According to r2SCAN-D4//PBE0-D3(BJ), the gas-phase reaction Rh(iPr-amd)(cod) + H2 → RhH(cod) + HiPr-amd (cod: 1,5-cyclooctadiene, iPr-amd: N,N'-diisopropylacetamidinato) (remark: not checked against measurements; the saddle lies below the separated products; oxidative addition wasn't searched) has an activation enthalpy at 298 K (one step, from separated reactants) of 62.8 kJ/mol.